Simulation summary

formula & space group & system & theory & work function φ [eV] \\
\hline
TaP & I41md & (110) surface, 4.7 Å film & LAK & 4.54 \\